Calculated properties

## SnS on In2Se3-tet
r2SCAN+rVV10 results
E_b: 15.03 meV Å⁻²
interlayer separation: 3.415 angstrom
interface dipole (ID): 0.005 eV

## SnS₂/MoSeS van der Waals heterostructure
r2SCAN+rVV10 results
E_b: 14.81 meV Å⁻²
interlayer separation: 3.353 angstrom
interface dipole (ID): -0.034 eV

## ZrSSe/In2Se3-up van der Waals heterostructure
r2SCAN+rVV10 results
E_b: 13.74 meV Å⁻²
interlayer separation: 3.393 angstrom
interface dipole (ID): 0.018 eV

## MoₓW₁₋ₓS₂ (x = 0.5)/WS₂ van der Waals heterostructure
r2SCAN+rVV10 results
E_b: 17.94 meV Å⁻²
interlayer separation: 3.405 angstrom
interface dipole (ID): -0.008 eV

## PtTeSe/InSe van der Waals heterostructure
r2SCAN+rVV10 results
E_b: 13.46 meV Å⁻²
interlayer separation: 3.338 angstrom
interface dipole (ID): 0.104 eV

## MoTeSe/MoₓW₁₋ₓS₂ (x = 0.25) van der Waals heterostructure
r2SCAN+rVV10 results
E_b: 17.59 meV Å⁻²
interlayer separation: 3.469 angstrom
interface dipole (ID): 0.018 eV